DFT results

Task: estimate the r²SCAN+rVV10 result for Cd4TeSeS2 (I-4, #82).
Answer: formation energy -0.7 eV/atom